DFT results

1. Pb₂CaSbBr₂Cl (space group P4/mmm, #123): DFT-r2SCAN density of states within about 0.2 eV of the Fermi level 0.128 states/eV per atom
2. L12 TiIr₃ (space group Pm3̄m, #221): r²SCAN+rVV10 density of states within about 0.2 eV of the Fermi level 0.646 states/eV per atom, mean Fermi velocity 4.893 10⁵ m/s
3. Nb2Ti3Mn (space group R-3m): r²SCAN+rVV10 density of states within about 0.2 eV of the Fermi level 0.759 states/eV per atom
4. Co₃TlAl₂ (space group P4/mmm, #123), fixed Co₃GeAl₂ cell: DFT-r2SCAN density of states within about 0.2 eV of the Fermi level 0.551 states/eV per atom